At the DFT-PBE level, SnCuAg2 in Pmn21, No. 31 (under +6.75% shear between [001] and [100]) shows a DOS within ~0.2 eV of E_F of 0.279 states/eV per atom, an E(ε) − E(0) of 8.397 meV per atom and a shearing stress of 2.181 GPa.